Computed values

Calculations on AlClI on the mixed aluminum/iridium-terminated IrAl (110) surface with rev-vdW-DF2 (remark: some starts fell apart, so it may be short-lived) yield a nearest surface Ir distance from adsorbate Al of 2.35 Å, a minimum Al(ads)-Al(surf) bond distance of 3.07 Å, a nearest surface Ir distance from adsorbate I of 2.77 Å, an adsorbate Al–Cl bond length of 2.10 Å and an adsorbate Al–I bond length of 2.80 Å.